O interstitial near the amorphous HfO2/amorphous SiO2 interface, 0.3 Å from interface 2 in a-HfO2, bonded to 2 O for q = +2 and to 1 Hf + 1 Si for q = -2 | HISS (remark: one site in one model; shallow levels aren't counted; includes a wider rearrangement of the stack; probably a metastable form; its depth differs with its charge) | equilibrium charge state for E_F = E_VBM of a-HfO2: 2 e | equilibrium defect charge in the n-type limit, E_F = E_C of amorphous HfO2: -2 e